DFT results

crystal & space group & method & result & experimental value \\
\hline
Sc2Ni2Zn & P4/mbm & r2SCAN meta-GGA & color coordinate L* 81; CIE a* 3; CIE b* 3; CIELAB chroma C* 4 & - \\
C13H14ClN5 & P-1 & r2SCAN+rVV10 & density-of-states mass of conduction electrons 7.7 m0; N_C (300 K) 5.3e+20 cm^-3; energy distance from the lowest conduction band to the next 0.03 eV; hole effective mass 6.3 m0; hole density-of-states effective mass 6.0 m0; N_v at 300 K 3.7e+20 cm^-3 & - \\
monoclinic intermetallic Pt₅CuZn₆ & P2/m & r2SCAN meta-GGA & absorption cross section per particle volume (C_abs/V) for a small sphere immersed in water, 400 to 700 nm 21 μm²/μm³; absorption cross section per particle volume (C_abs/V) for a small sphere immersed in water, 700 to 1350 nm 5.0 μm²/μm³ & - \\
KTbSiS4 & P21 & r2SCAN+rVV10 & VB1–VB2 splitting 0.03 eV & - \\
orthorhombic EuNiAs₂ (europium nickel arsenide) & Cmcm & r2SCAN meta-GGA & D(E_F) 0.47 per eV per atom & - \\
monoclinic C₁₂H₈BrFO & Cc & r2SCAN+rVV10 shifted to the HSE06 gap & principal refractive index at 589 nm (axis inclined 38° to c) 1.72; index of refraction along b at a wavelength of 589 nm 1.86; n (λ = 589 nm, E at 34° to a) 1.95 & - \\
triclinic AgCu₅Cl₁₂ (silver copper chloride) & P1̄ & HSE06 hybrid DFT & largest magnitude of the magnetisation integrated over one Cu-centred atomic sphere 0.66 Bohr magnetons; largest magnitude of the magnetisation integrated over one Ag-centred atomic sphere 0.40 Bohr magnetons; largest magnitude of the magnetisation integrated over one Cl-centred atomic sphere 0.19 Bohr magnetons & - \\
hexagonal intermetallic CaAu₆Zn₆ & P6/mmm & r2SCAN meta-GGA & D(E_F) 0.30 per eV per atom & - \\
monoclinic K₂TeCl₆ & - & r2SCAN+rVV10 & formation energy relative to the convex hull 0.0 meV/atom; energy of cohesion 2.88 eV per atom; ρ 2.72 g/cm3; formation energy E_f calculated with spin–orbit coupling (SOC) -1.516 eV per atom & K2TeCl6 (phase not stated): density = 2.645 g/cm³ \\
Zr2GaSi & Amm2 & r2SCAN meta-GGA & Si 3p electron count per atom (filled states) 2.9; occupied Si 3p band center relative to the Fermi level -3.14 eV & - \\
tetragonal intermetallic VPt₁₂In₃ & P4/mmm & r2SCAN meta-GGA & cell volume per atom 15.8 Å³/atom & - \\
monoclinic SrAu₂GeSe₂S₂ & C2 & r2SCAN+rVV10 & stiffness matrix element C46 -2.3 GPa & - \\